{"formula": "Mo2Ni3Ir4", "sg": "C2/m", "xc": "r2SCAN meta-GGA", "electrons per atom (filled shells, Mo 4d)": 5.2, "band centre from the Fermi level (filled shells, Mo 4d) [eV]": -3.44, "electrons per atom (filled shells, Ni 3d)": 8.8, "band centre from the Fermi level (filled shells, Ni 3d) [eV]": -1.97, "electrons per atom (filled shells, Ir 5d)": 7.9, "band centre from the Fermi level (filled shells, Ir 5d) [eV]": -3.68}
{"formula": "MnTiN2", "sg": "Pnma", "xc": "r2SCAN meta-GGA", "magnetic moment [μB per atom]": 0.00}
{"formula": "LaNb3O9", "sg": "C2/m", "xc": "r²SCAN shifted to the HSE06 gap", "refractive index at 589 nm (nearly perpendicular to the bc plane)": 2.26, "refractive index at 589 nm (along b)": 2.31, "refractive index at 589 nm (at 7° from c)": 2.32}
{"formula": "Li2Mo4O13", "sg": "P-1", "xc": "r2SCAN meta-GGA", "nearest neighbours (Mo–O) [Å]": 1.68, "nearest neighbours (Li–O) [Å]": 1.92}